DFT results

Within r²SCAN, K2MgSiS4 (I-42m) is found to have a volume per atom of 23.5 A^3/atom.